A15 Nb3Pt [Pm-3n] / SCAN+rVV10 / formation energy: -0.6 eV per atom